First-principles data

| compound | space group | theory | result |
|---|---|---|---|
| ZnPtSr | P-62m, no. 189 | PBEsol | C33 125.6 GPa; C44 45.49 GPa; Poisson's ratio from the Hill-averaged bulk and shear moduli 0.329; polycrystalline P-wave velocity 3.456 km s⁻¹; shear sound speed (polycrystalline) 1.744 km s⁻¹; θD from elastic constants 210.5 K |
| InAu2Hf2 | P4_2/mnm, no. 136 | PBEsol | C33 242.1 GPa; C44 73.95 GPa; Poisson's ratio from the Hill-averaged bulk and shear moduli 0.311; polycrystalline P-wave velocity 3.977 km s⁻¹; shear sound speed (polycrystalline) 2.081 km s⁻¹; θD from elastic constants 257.5 K |
| Ta4NbTe4 | I4/m | PBEsol | C33 113.2 GPa; C44 65.88 GPa; max. Γ phonon freq. (computed cell) 223.7 cm-1; Poisson's ratio from the Hill-averaged bulk and shear moduli 0.322; polycrystalline P-wave velocity 3.659 km s⁻¹; shear sound speed (polycrystalline) 1.874 km s⁻¹ |
| Pt6Ba2SiAs | R-3m, no. 166 | PBEsol | C33 172.2 GPa; C44 24.40 GPa; Poisson's ratio from the Hill-averaged bulk and shear moduli 0.376; polycrystalline P-wave velocity 3.735 km s⁻¹; shear sound speed (polycrystalline) 1.663 km s⁻¹; θD from elastic constants 203.0 K |
| MoW2SiC4 | P3m1, no. 156 | PBEsol | C33 463.3 GPa; C44 35.55 GPa; Poisson's ratio from the Hill-averaged bulk and shear moduli 0.390; polycrystalline P-wave velocity 5.873 km s⁻¹; shear sound speed (polycrystalline) 2.497 km s⁻¹; θD from elastic constants 367.5 K |
| Ga2RhSr6 | P-62m, no. 189 | PBEsol | C33 43.09 GPa; C44 18.81 GPa; Poisson's ratio from the Hill-averaged bulk and shear moduli 0.300; polycrystalline P-wave velocity 3.184 km s⁻¹; shear sound speed (polycrystalline) 1.701 km s⁻¹; θD from elastic constants 176.8 K |
| MgS2C2O6F6 | R-3, no. 148 | rVV10 | C33 37.11 GPa; C44 7.94 GPa; Poisson's ratio from the Hill-averaged bulk and shear moduli 0.191 |
| NiRu3Y4 | I4/mmm, no. 139 | PBEsol | C33 199.5 GPa; C44 41.46 GPa; Poisson's ratio from the Hill-averaged bulk and shear moduli 0.319; polycrystalline P-wave velocity 4.794 km s⁻¹; shear sound speed (polycrystalline) 2.472 km s⁻¹; θD from elastic constants 309.9 K |
| ScNb2Rh9 | P4/mmm | PBEsol | C33 382.5 GPa; C44 177.5 GPa; Poisson's ratio from the Hill-averaged bulk and shear moduli 0.261 |
| NbScC2 | P6_3/mmc, no. 194 | PBEsol | C33 347.2 GPa; C44 171.6 GPa; Poisson's ratio from the Hill-averaged bulk and shear moduli 0.242; polycrystalline P-wave velocity 8.585 km s⁻¹; shear sound speed (polycrystalline) 5.010 km s⁻¹; θD from elastic constants 733.2 K |
| Cu3Ni | R-3m, no. 166 | r2SCAN | C33 303.0 GPa; C44 50.20 GPa; Poisson's ratio from the Hill-averaged bulk and shear moduli 0.348; polycrystalline P-wave velocity 5.292 km s⁻¹; shear sound speed (polycrystalline) 2.553 km s⁻¹; θD from elastic constants 382.6 K |
| Zn3Hg2Te5 | I-4m2, no. 119 | PBEsol | C33 62.96 GPa; C44 25.68 GPa; Poisson's ratio from the Hill-averaged bulk and shear moduli 0.321; polycrystalline P-wave velocity 3.271 km s⁻¹; shear sound speed (polycrystalline) 1.681 km s⁻¹; θD from elastic constants 179.4 K |